DFT results

Q: What does DFT (PBE) give for monoclinic SnSi3 (space group C2/m, monoclinic)?
A: The average distance from the Sn site to its 4 nearest neighbors is 2.642 Å.